First-principles data

[DD-PBE0 on HSE06 geometries] monoclinic zirconium(IV) oxide, Pb substitutional on Zr (Pb_Zr), charge +1, spin 1/2, about C1 symmetry, nucleus: Zr with 7 O at 2.08 to 2.23 Å, 2.08 Å from the atom with the most spin (remark: the isotropic part lacks core polarization): axial ⁹¹Zr hyperfine coupling b (A∥ = a + 2b) = -0.62 MHz
[PBEsol on HSE06 geometries] HfZrO4 in Pc, F on O's site next to Y on Hf's site, polar orthorhombic phase, Hf and Zr in alternate (001) planes, charge +1, spin 1/2, on the O site with 2 Hf and 1 Zr at a mean 2.11 Å, about C1 symmetry, nucleus: Zr with 7 O at 2.05 to 2.24 Å, 2.17 Å from the atom with the most spin (remark: a lower, rearranged state exists; the isotropic part lacks core polarization): axial ⁹¹Zr hyperfine coupling b (A∥ = a + 2b) = -0.31 MHz